Q: What does harmonic transition-state theory on r2SCAN+rVV10//rev-vdW-DF2 give for the reaction Ni(iPr-amd)2* → Ni(iPr-amd)* + iPr-amd* on Ni/Si-terminated NiSi(111) precovered with 2.6 Si per nm² (1.54 nm² cell, iPr-amd: N,N'-diisopropylacetamidinate) (remark: the same calculation in rev-vdW-DF2 missed its lab check on clean surfaces' barriers; the surface itself rearranges; the layer rearranges into a higher form than its reference, and a lower one may exist; the path may rise further; only an estimate, as no saddle converged; may be too fast, as any rise to the separated fragments isn't counted)?
A: The log₁₀ of the forward rate constant kf (s⁻¹) at 200 °C is -2.8, the log₁₀ of the forward rate constant kf (s⁻¹) at 300 °C is 0.1 and the log₁₀ of the forward rate constant kf (s⁻¹) at 400 °C is 2.1.